Simulation summary

crystal  space group  system  method  remark  three-axis average of the transverse orbital MR at a field-mean free path product of 100 T nm [%]  three-axis average of the transverse orbital MR at a field-mean free path product of 1000 T nm [%]  longitudinal orbital MR (three-axis average, field × mean free path = 100 T nm) [%]  longitudinal orbital MR (three-axis average, field × mean free path = 1000 T nm) [%]
ZrIrSn  No. 190  r2SCAN structure  PBEsol + Boltzmann transport with a constant mean free path  not checked against measurements  1.3  53  0.57  21